Rh3B (Imm2); r2SCAN; plasma energy ħω_p: 5.19 eV; rms Fermi velocity ⟨v_F²⟩^(1/2): 3.36 ×10⁵ m/s; interconnect figure of merit ρλ: 6.96 ×10⁻¹⁶ Ω m²; minimum plasma frequency: 4.14 eV; largest principal value of ω_p: 6.47 eV; ρ × λ (best axis): 5.15 ×10⁻¹⁶ Ω m²
LaHfNi10 (Pmmm); r2SCAN; plasma energy ħω_p: 3.47 eV; rms Fermi velocity ⟨v_F²⟩^(1/2): 2.95 ×10⁵ m/s; interconnect figure of merit ρλ: 14.0 ×10⁻¹⁶ Ω m²; minimum plasma frequency: 2.83 eV; largest principal value of ω_p: 3.93 eV; ρ × λ (best axis): 11.0 ×10⁻¹⁶ Ω m²
TiPd3Cu (Cmcm); r2SCAN; plasma energy ħω_p: 3.77 eV; rms Fermi velocity ⟨v_F²⟩^(1/2): 4.37 ×10⁵ m/s; interconnect figure of merit ρλ: 16.0 ×10⁻¹⁶ Ω m²; minimum plasma frequency: 2.92 eV; largest principal value of ω_p: 4.20 eV; ρ × λ (best axis): 13.5 ×10⁻¹⁶ Ω m²
HfNi2Zn3 (P6/mmm); r2SCAN; plasma energy ħω_p: 4.75 eV; rms Fermi velocity ⟨v_F²⟩^(1/2): 4.05 ×10⁵ m/s; interconnect figure of merit ρλ: 10.3 ×10⁻¹⁶ Ω m²; minimum plasma frequency: 4.10 eV; largest principal value of ω_p: 5.83 eV; ρ × λ (best axis): 7.71 ×10⁻¹⁶ Ω m²
FeCo2Pt3 (Cmmm); r2SCAN; plasma energy ħω_p: 5.71 eV; rms Fermi velocity ⟨v_F²⟩^(1/2): 5.57 ×10⁵ m/s; interconnect figure of merit ρλ: 12.0 ×10⁻¹⁶ Ω m²; minimum plasma frequency: 5.43 eV; largest principal value of ω_p: 5.96 eV; ρ × λ (best axis): 10.5 ×10⁻¹⁶ Ω m²
CaAg2TeS4 (Imma); r2SCAN; plasma energy ħω_p: 0.63 eV; rms Fermi velocity ⟨v_F²⟩^(1/2): 2.60 ×10⁵ m/s; interconnect figure of merit ρλ: 375 ×10⁻¹⁶ Ω m²; minimum plasma frequency: 0.47 eV; largest principal value of ω_p: 0.72 eV; ρ × λ (best axis): 281 ×10⁻¹⁶ Ω m²
Mg2MnB6 (Pbam); r2SCAN; plasma energy ħω_p: 2.89 eV; rms Fermi velocity ⟨v_F²⟩^(1/2): 5.49 ×10⁵ m/s; interconnect figure of merit ρλ: 32.9 ×10⁻¹⁶ Ω m²; minimum plasma frequency: 0.58 eV; largest principal value of ω_p: 4.88 eV; ρ × λ (best axis): 11.7 ×10⁻¹⁶ Ω m²
Cu5Au6Al (P2/m); r2SCAN; plasma energy ħω_p: 7.39 eV; rms Fermi velocity ⟨v_F²⟩^(1/2): 10.5 ×10⁵ m/s; interconnect figure of merit ρλ: 9.79 ×10⁻¹⁶ Ω m²; minimum plasma frequency: 7.32 eV; largest principal value of ω_p: 7.46 eV; ρ × λ (best axis): 9.59 ×10⁻¹⁶ Ω m²